Simulation summary

orthorhombic FeB (iron monoboride) (Pnma, #62) (ε_biax = -2% in the (010) plane) was studied in PBEsol, where its net magnetic moment equals 0.5 μB/atom. When unstrained FeB (Pnma) is measured, the saturation moment per atom is 0.56 μB (extrapolated to 0 K).